Formula, Functional, Remark, Static dielectric constant, Electronic dielectric constant
amorphous SiOₓ with x = 1.5, r2SCAN on r2SCAN+rVV10 cells, the glass is a bond-switching model, 4.45, 2.58
amorphous SrTiO3, r2SCAN on r2SCAN+rVV10 cells, a learned potential made the glass, 15.32, 3.80